compound	space group	theory	wavelength (dip in reflectance) [nm]	reflectance (dip in reflectance) [%]
rhombohedral Ag₂InGa intermetallic	R3̄m	DFT (r2SCAN)	740	77